With DFT-PBE, we obtain for NiPtSi₂Ti₂ (#11) (remark: doubtful: it includes the strain energy of another functional's geometry) a formation energy of -0.91 eV/atom.
With DFT-PBEsol, we obtain for ordered Ta₃Sn₀.₅Ge₀.₅ (#200) a lattice constant a of 5.194 Å, a density of 15.13 g/cm³, a mean distance to the nearest neighbour of 2.651 Å, a shortest distance from Ge to its first shell of neighbours of 2.897 Å and a longest distance from Ge to its first shell of neighbours of 2.897 Å.
Calculations on ordered Sn₀.₃₇₅Ge₀.₆₂₅ (#6) with r2SCAN+D3(BJ) yield a density of states within about 0.4 eV of the Fermi level of 0.050 states/eV per atom.
Calculations on Ba4PdO6 (R-3c) with DFT (r2SCAN) (remark: doubtful) yield a mean electron effective mass of 2.40 m_e.
Calculations on tetragonal O₃W (#129) with DFT-PBE yield a transverse speed of sound in a polycrystal of 3.760 km/s and an elastic Debye temperature of 513.3 K. Experimentally, O3W (phase not stated) has a Debye temperature of 380 K (1 to 55 K, calorimetric, heat capacity).
With PET-OMat-S (machine-learned potential), we obtain for ordered InP₀.₅As₀.₅ (#156) (-1.5% uniaxial strain along [0001], other dimensions held) a lowest optical phonon at the zone centre (negative if imaginary) of 43.49 cm⁻¹.
Calculations on Cr₃P₂Ru₃ (#6) (+2% biaxial strain in the (010) plane, other dimensions held) with DFT-PBEsol yield a mean distance to the nearest neighbour of 2.362 Å, a shortest distance from Cr to its first shell of neighbours of 2.303 Å and a longest distance from Cr to its first shell of neighbours of 2.953 Å.
With DFT-PBEsol, we obtain for ordered Ba₀.₅Sr₀.₅TiO₃ (#38) (-0.5% biaxial strain in the (010) plane) a longest distance from Ti to its first shell of neighbours of 2.069 Å and a strain normal to the (010) plane of 0.256 %.
With DFT-PBEsol, we obtain for SnSi5C6 (P3m1) a hole mass (harmonic mean over directions) of 0.609 m_e, a shear modulus (Hill average) of 157.5 GPa, a Young's modulus (Hill average) of 374.8 GPa, an elastic constant C11 of 428.7 GPa and an elastic constant C12 of 105.6 GPa.
With DFT (LDA), we obtain for 2H-Te₂W a volume of 24.3 Å³/atom.
Calculations on wurtzite CdS with Stillinger-Weber (force field) yield a lowest optical phonon at the zone centre (negative if imaginary) of 96.48 cm⁻¹.
With PBE+D3, we obtain for ordered Mg₀.₂₅Hg₀.₂₅Zn₀.₅Te (#115) (-2.25% uniaxial strain along [100]) a volume of 31.9 Å³/atom.